DFT results

reaction Ni(CH2CHCH)(Cp)* → Ni(Cp)* + CH2CHCH* on Al-terminated NiAl(100); RPBE//rev-vdW-DF2 (remark: an earlier saddle may be higher); E<sub>a</sub> from the adsorbed reactant: 0.22 eV